Simulation summary

## Sr4CoN3 (I4/mmm)
r2SCAN meta-GGA results
mass density: 3.98 g/cm3
cohesive energy: 3.90 eV/atom
N(E<sub>F</sub>): 0.251 per eV per atom

## Rh2Se3 (Pbcn), no spin
r2SCAN+rVV10 results
average volume per atom: 18.1 Å3/atom